* the reaction Rh(CH2CHCH2)3* + O* → Rh(CH2CHCH2)2* + CH2CH(CH2)O* on Rh(100): harmonic transition-state theory on rev-vdW-DF2 (remark: this method missed its lab check on barriers; a bond is so stretched that an adsorbate may be little more than its pieces; the barrier may be far too high, as the path may not begin at the reactant's lowest pose; the path may not begin at the reactant's pose; DFT didn't follow the whole path) log10 of the forward rate constant in s⁻¹ at 200 °C, per site at unit coverages 0.4, log10 of the forward rate constant in s⁻¹ at 300 °C, per site at unit coverages 2.4, log10 of the forward rate constant in s⁻¹ at 400 °C, per site at unit coverages 3.9
* cleavage of SiHCl3* into SiHCl2* + Cl* on a tetragonal MoSi2(112) slab terminated by Si and pre-covered by 1.8 C6H6 per nm², surface cell area 1.65 nm²: harmonic transition-state theory on r2SCAN+rVV10//rev-vdW-DF2 (remark: the same calculation in rev-vdW-DF2 missed its lab check on clean surfaces' barriers; a lower path may have been missed; the saddle is mainly another motion than the bond's breaking) log10 of the forward rate constant in s⁻¹ at 200 °C 6.5, log10 of the forward rate constant in s⁻¹ at 300 °C 7.5, log10 of the forward rate constant in s⁻¹ at 400 °C 8.2, log10 of the reactive sticking probability at 300 °C, assuming no blocking by the layer -3.4
* the reaction HCHO* → CH2* + O* on Mo(110) precovered with 4.5 N(CH3)2 per nm², 1.12 nm² cell: harmonic transition-state theory on RPBE//rev-vdW-DF2 (remark: the layer rearranges into a higher form than its reference, and a lower one may exist) log10 of the forward rate constant in s⁻¹ at 200 °C 5.3, log10 of the forward rate constant in s⁻¹ at 300 °C 6.7, log10 of the forward rate constant in s⁻¹ at 400 °C 7.7, log10 of the reverse reaction rate per site in s⁻¹ at unit coverages and 300 °C -6.8
* the reaction SiHCl3* → SiCl3* + H* on Ni/Si-terminated NiSi(111) precovered with 2.6 PF3 per nm², 1.16 nm² cell: harmonic transition-state theory on rev-vdW-DF2 (remark: this method missed its lab check on clean surfaces' barriers; may be too fast, as any rise to the separated fragments isn't counted) log10 of the forward rate constant in s⁻¹ at 200 °C 4.0, log10 of the forward rate constant in s⁻¹ at 300 °C 5.3, log10 of the forward rate constant in s⁻¹ at 400 °C 6.3, log10 of the reactive sticking probability at 300 °C, assuming no blocking by the layer -7.9